We ran r2SCAN meta-GGA on the Lu adatom on Al/Lu-terminated C15 Al2Lu(110) (ideal cut, lowest-energy termination) (remark: not checked against measurements; its lowest form is Lu on Al's site plus Al adatom; uses lower magnetic states in which it wasn't relaxed; a lower electronic state may exist; this ideal face wouldn't be stable in equilibrium) and found that its Vineyard attempt frequency (along [-110]) is 4.6 THz and its magnitude of the saddle's imaginary frequency (along [-110]) is 0.6 THz.